Calculated properties

orthorhombic MnTiN<sub>2</sub> [No. 33] by r²SCAN → E<sub>form</sub> -1.2 eV atom⁻¹
rhombohedral NbPS<sub>3</sub> [No. 148] by r²SCAN+rVV10 → E<sub>form</sub> -0.6 eV atom⁻¹
monoclinic CsCu<sub>2</sub>ICl<sub>2</sub> [No. 11] by HSEsol → computed E<sub>g</sub> 3.5 eV
monoclinic K<sub>2</sub>NaVO<sub>4</sub> [No. 12] by r²SCAN → net magnetization 0.0 μ_B/atom
orthorhombic ScTiSi [No. 62] by PBE → mass per unit volume 3.69 g/cc, signed distance to the hull of all other phases (positive above) 59 meV per atom, energy of cohesion 5.29 eV atom⁻¹, electronic DOS g(E<sub>F</sub>) 1.13 per eV per atom
tetragonal Cs<sub>2</sub>PdSe<sub>4</sub> [No. 122] by r²SCAN+rVV10 → net magnetization 0.0 μ_B/atom
Rb2LiCuCl6 [Fm-3m] by r²SCAN → maximum local magnetic moment 0.81 μ_B, saturation magnetization 0.00 T, min(E<sub>non</sub>-FM) − E<sub>FM</sub> -35 meV per magnetic atom
cubic Cs<sub>2</sub>ZnPdF<sub>6</sub> [No. 225] by r²SCAN+rVV10 → maximum local magnetic moment 1.41 μ_B, saturation magnetization 0.00 T, min(E<sub>non</sub>-FM) − E<sub>FM</sub> -21 meV per magnetic atom
monoclinic CaNpF<sub>5</sub> [No. 9] by r²SCAN → mass per unit volume 6.92 g/cc, signed distance to the hull of all other phases (positive above) 77 meV per atom, energy of cohesion 5.70 eV atom⁻¹
hexagonal LiLa<sub>3</sub>SiS<sub>7</sub> [No. 173] by HSE06 → computed minimum direct band gap 2.92 eV, mass per unit volume 4.19 g/cc, signed distance to the hull of all other phases (positive above) -29 meV per atom; vs experiment: density = 4.218 g/cm³ (hexagonal, calculated from lattice parameters)
NiMnCr2O6 [R3] by PBE → maximum local magnetic moment 2.53 μ_B
AlSbO3 [R3m] by r²SCAN+rVV10 → net magnetization 0.0 μ_B/atom
Zr2Ni2Sn [P4/mbm] by r²SCAN → bulk modulus B 146 GPa
rhombohedral cesium dichloroiodate (CsICl<sub>2</sub>) [No. 166] by r²SCAN → computed E<sub>g</sub> 2.5 eV
rhombohedral Sn<sub>3</sub>(PO<sub>4</sub>)Br<sub>3</sub> [No. 146] by HSE06 → computed minimum direct band gap 4.17 eV
rhombohedral Gd<sub>2</sub>UO<sub>3</sub>N<sub>2</sub> [No. 166] by r²SCAN → E<sub>form</sub> -2.8 eV atom⁻¹